{"compound": "Na3SbTe3", "space_group": "#198", "method": "r2SCAN+rVV10", "shear modulus [GPa]": 10, "Young's modulus of elasticity [GPa]": 25}
{"compound": "CuHgBeInTe4", "space_group": "I-4", "method": "DFT-HSE06", "E_f [eV/atom]": -0.40}
{"compound": "Cs3Al11O18", "space_group": "#11", "method": "r2SCAN+rVV10", "shear modulus [GPa]": 37, "Young's modulus of elasticity [GPa]": 98}
{"compound": "Bi2AsS2", "space_group": "C2/m", "method": "rev-vdW-DF2", "interlayer sliding barrier [meV Å⁻²]": 4.52, "energy barrier for interlayer sliding at the more resistant gap if two exist [meV Å⁻²]": 4.52}
{"compound": "CaTc2Ge2", "space_group": "I4/mmm", "method": "DFT-r2SCAN", "E_f [eV/atom]": -0.34}
{"compound": "Sr-åkermanite (Sr2MgSi2O7)", "method": "an estimate of Eu²⁺'s light (r2SCAN+U ΔSCF and a learned potential's force constants)", "estimated ΔE_Stokes(Eu²⁺) [eV]": 0.33, "predicted full width at half maximum of Eu²⁺ emission at room temperature [meV]": 236}
{"compound": "LiMg2GaTe4", "space_group": "#82", "method": "r2SCAN+rVV10", "E_f [eV/atom]": -0.86}
{"compound": "ZnZr(BO3)2", "space_group": "#148", "method": "DFT-HSE06", "calculated band gap Eg [eV]": 5.96}
{"compound": "GaBrCl2", "space_group": "Fddd", "method": "r2SCAN+rVV10", "total magnetic moment per atom [μB/atom]": 0.00}
{"compound": "Ti3Pt7Cu4", "space_group": "#65", "system": "(010)-oriented surface, slab: large", "method": "RPBE", "H adsorption energy (RPBE) [eV]": -0.61, "*CO adsorption energy ΔE from RPBE [eV]": -1.08, "RPBE adsorption energy of H relative to that of CO [eV]": 0.47}
{"compound": "Cs4K3Mg6F19", "space_group": "#139", "method": "r2SCAN+rVV10", "Wulff area ratio A_{hkl}/A_total for the dominant form [%]": 63, "elongation of the crystal's equilibrium form": 1}
{"compound": "PbMg6Se8", "space_group": "#225", "method": "r2SCAN+rVV10", "calculated band gap Eg [eV]": 0.00}
{"compound": "V9Te8", "space_group": "#156", "method": "DFT-r2SCAN", "E_f [eV/atom]": -0.46}
{"compound": "Tb3InSe6", "space_group": "Pnnm", "method": "DFT-r2SCAN", "incompressibility [GPa]": 73}
{"compound": "wurtzite ZnS", "space_group": "P63mc", "method": "DFT-HSE06", "calculated band gap Eg [eV]": 3.44, "lab value": "band gap 3.91 eV (2H, 2 K, gap at Gamma)"}
{"compound": "TaWMoAl", "space_group": "#47", "system": "(211)-oriented surface", "method": "DFT-r2SCAN", "workfunction [eV]": 4.21}
{"compound": "GaAl(BO3)2", "space_group": "R-3", "method": "DFT-r2SCAN", "E_f [eV/atom]": -2.65}
{"compound": "LiMg2AgAs2", "space_group": "#122", "system": "point defect H(i)", "method": "the study of a defect (r2SCAN+rVV10, against HSE06's band edges)", "ΔHf of the defect at EF = E_VBM + Eg/2 in its most favorable growth limit [eV]": 2.00}
{"compound": "HfCuSb2", "space_group": "#122", "method": "HSE06+D3", "E_f [eV/atom]": -0.03}
{"compound": "Hf3GeNbO6(AsO4)3", "space_group": "Cm", "method": "DFT-r2SCAN", "total magnetic moment per atom [μB/atom]": 0.00}
{"compound": "RhAuGa3", "space_group": "#156", "method": "DFT-r2SCAN", "volume per atom [Å³ per atom]": 16.6}
{"compound": "Ca3MgGa6O12(O2)", "space_group": "#160", "method": "DFT-HSE06", "calculated band gap Eg [eV]": 4.29}
{"compound": "KGe3As3", "space_group": "#12", "method": "DFT-HSE06", "calculated minimum vertical gap between the valence and conduction bands [eV]": 1.49}
{"compound": "BaO", "space_group": "#109", "system": "(103)-oriented surface", "method": "DFT-r2SCAN", "E_surf [J/m²]": 0.70}